| Compound | Space group | System | Method | Result |
|---|---|---|---|---|
| hexagonal zirconium titanium carbide (Zr2TiC) | P-6m2, #187 | substitutional B impurity at the C site (B_C), 1/8 substitution | r2SCAN meta-GGA | a-axis length 3.194 Å; lattice parameter c 15.71 Å; ⟨d_NN⟩ (dopant site, 6-fold coordination) 2.273 Å; ΔV_atom/V_atom 0.706 % |
| rhombohedral ordered InP0.6As0.4(11-20) | R-3m, #166 | 5.8 Å slab | BEEF-vdW | E_vac − E_F 4.7 eV |